First-principles data

With DFT (PBEsol), we obtain for orthorhombic BaSrFe2Rh2P4 (C222) a volume per atom of 18 Å³/atom. With DFT (PBEsol), we obtain for InVO4-V (+1.5% biaxial strain in the (001) plane) a lowest zone-center optical phonon frequency (negative if imaginary) of 89.96 cm^-1, a direction-averaged optical dielectric constant of 6.883 and an isotropically averaged refractive index n(λ → ∞) of 2.623.